First-principles data

crystal	space group	method	DOS within ~0.4 eV of E_F [states/eV per atom]
PtZr₆Ge₂	P31m	r2SCAN	0.925